At the rev-vdW-DF2 level, Hf2 S3 Se3 Zr1 (space group Cm) (remark: doubtful) shows an average electron effective mass of 0.49 m_0.

At the DFT-PBEsol level, Ag1 As4 Cu1 Na10 (space group P2/m) shows an average electron effective mass of 0.13 m_0.

At the DFT-r2SCAN level, Al1 Bi2 Ga1 O6 (space group Pcc2) shows an average electron effective mass of 0.37 m_0.

According to TASK, As2 Cd2 P1 Sb1 Si2 (space group C2) has an average electron effective mass of 0.17 m_0.

At the PBEsol+D3 level, Mg3Zn2CdSe3Te3 (space group Cm) shows an average electron effective mass of 0.14 m_0.

According to DFT-r2SCAN, SnGeSi8 (space group Cm) has an average electron effective mass of 0.26 m_0.

At the DFT-r2SCAN level, a sheet of BiSbTe3 shows an average electron effective mass of 0.11 m_0.

At the DFT-r2SCAN level, Mg2 Pb3 S3 Se2 (space group R-3m) shows an average electron effective mass of 0.31 m_0.